thermal ALD of NiSi on Ni/Si-terminated NiSi(010) (axes b < a < c) from NiCp(NO), then SiH4, then H2, doses: 10 Pa for 2 s then 100 Pa for 10 s then 100 Pa for 10 s, with 5 s purges
functional: a mean-field microkinetic model on rev-vdW-DF2 (worse than guessing on published processes)
remark: this model missed its lab check; growth from the precursor alone may be false; the model has no sink for the precursor's carbon, so any that stays limits growth; saturation is unsure, as dense layers rebuild the surface; no growth of NiSi, with solid SiO2 favoured; that may be false, as this functional puts deposition too far uphill; not yet steady
net growth per cycle of nickel at a deposition temperature of 200 °C: 0.00 atoms/nm²
net growth per cycle of silicon at a deposition temperature of 200 °C: 0.00 atoms/nm²